Simulation summary

crystal, symmetry, case, theory, remark, substitution energy [eV]
Sc₅Si₂Bi, No. 69, "Si-site Sb, 1 in every 8 substituted", DFT (PBEsol), -, -0.01
Hf₃Co₂Ni₄Si₆, No. 12, "Ni-site Pt (site 1 of 2), 1 in every 12 substituted", DFT (PBEsol), -, 0.00
Nb₁₄MoRh, No. 123, "Nb-site Zr (site 1 of 5), 1 in every 28 substituted", hybrid DFT (HSE06), -, 0.57
L12 FePd₃, No. 221, "Fe-site Ni, 1 in every 8 substituted", DFT (r2SCAN), doubtful: it includes the strain energy of another functional's geometry, 0.68